We ran HSE06 on Ar hopping between interstitial positions in beta-gallium oxide (space group C2/m) (path: the lowest for long-range travel along one line, charge 0) (remark: not checked against measurements) and found that its ΔP_min, lowest principal value of the transition-state elastic dipole tensor less the orientational average of the ground-state one (P > 0 for expansion) is -5.3 eV, its intermediate principal component of the activation elastic dipole, saddle point minus orientation-averaged ground state (positive if it expands the crystal) is 0.8 eV and its largest principal value of the saddle-point elastic dipole tensor relative to the orientationally averaged ground-state dipole tensor (positive for lattice expansion) is 6.3 eV.

We ran r2SCAN on Na migration by the interstitial mechanism in HfZrO4 (space group Pc) (an ordered alloy, path: the lowest for long-range travel along one line, charge +1) (remark: a rival form or path lies close; not checked against measurements) and found that its ΔP_min, lowest principal value of the transition-state elastic dipole tensor less the orientational average of the ground-state one (P > 0 for expansion) is -7.1 eV, its intermediate principal component of the activation elastic dipole, saddle point minus orientation-averaged ground state (positive if it expands the crystal) is 3.5 eV and its largest principal value of the saddle-point elastic dipole tensor relative to the orientationally averaged ground-state dipole tensor (positive for lattice expansion) is 20.2 eV.